gaseous Ir(MeCp)(CO)2, name: dicarbonyl(methylcyclopentadienyl)iridium | G0W0@ωB97X-D3(BJ)//ωB97X-D3(BJ) (remark: not checked against measurements) | binding energy of occupied level 19 (counted from the highest, with levels of like energy grouped) 17.4 eV | binding energy of occupied level 20 (counted from the highest, with levels of like energy grouped) 18.3 eV | binding energy of occupied level 21 (counted from the highest, with levels of like energy grouped) 18.4 eV | binding energy of occupied level 22 (counted from the highest, with levels of like energy grouped) 18.7 eV | binding energy of occupied level 23 (counted from the highest, with levels of like energy grouped) 18.9 eV | binding energy of occupied level 24 (counted from the highest, with levels of like energy grouped) 22.0 eV
gaseous MoO2Cl(OiPr), name: chloro(isopropoxo)dioxomolybdenum | G0W0@ωB97X-D3(BJ)//ωB97X-D3(BJ) (remark: not checked against measurements) | binding energy of occupied level 19 (counted from the highest, with levels of like energy grouped) 24.7 eV | binding energy of occupied level 20 (counted from the highest, with levels of like energy grouped) 25.3 eV | binding energy of occupied level 21 (counted from the highest, with levels of like energy grouped) 28.3 eV | binding energy of occupied level 22 (counted from the highest, with levels of like energy grouped) 31.2 eV
gaseous Pd(NH2)(hfac), name: amido(hexafluoroacetylacetonato)palladium | G0W0@ωB97X-D3(BJ)//ωB97X-D3(BJ) (remark: not checked against measurements) | binding energy of occupied level 19 (counted from the highest, with levels of like energy grouped) 17.6 eV | binding energy of occupied level 20 (counted from the highest, with levels of like energy grouped) 18.6 eV | binding energy of occupied level 21 (counted from the highest, with levels of like energy grouped) 18.7 eV | binding energy of occupied level 22 (counted from the highest, with levels of like energy grouped) 20.6 eV | binding energy of occupied level 23 (counted from the highest, with levels of like energy grouped) 21.2 eV | binding energy of occupied level 24 (counted from the highest, with levels of like energy grouped) 22.2 eV
gaseous SiPhF2, name: difluoro(phenyl)silicon | G0W0@ωB97X-D3(BJ)//ωB97X-D3(BJ) (remark: not checked against measurements) | binding energy of occupied level 19 (counted from the highest, with levels of like energy grouped) 17.8 eV | binding energy of occupied level 20 (counted from the highest, with levels of like energy grouped) 18.9 eV | binding energy of occupied level 21 (counted from the highest, with levels of like energy grouped) 20.1 eV | binding energy of occupied level 22 (counted from the highest, with levels of like energy grouped) 23.9 eV | binding energy of occupied level 23 (counted from the highest, with levels of like energy grouped) 26.7 eV | binding energy of occupied level 24 (counted from the highest, with levels of like energy grouped) 37.2 eV